germanium (#227), primary knock-on germanium atom, primary knock-on atom with 4 bonds to Ge, directed along [-1 -0.32 -0.49], 54° from head-on with a bonded neighbor, aimed 0.6 Å wide of the Ge atom 4.7 Å ahead, 144-atom system at 0 K by r²SCAN molecular dynamics -> peak kinetic energy of any non-PKA atom (6.91 eV recoil) 1.7 eV, peak kinetic energy of any non-PKA atom (8.29 eV recoil) 2.1 eV, peak kinetic energy of any non-PKA atom (9.95 eV recoil) 2.3 eV, peak kinetic energy of any non-PKA atom (11.9 eV recoil) 2.4 eV, peak kinetic energy of any non-PKA atom (13.1 eV recoil) 1.1 eV, peak kinetic energy of any non-PKA atom (14.3 eV recoil) 1.5 eV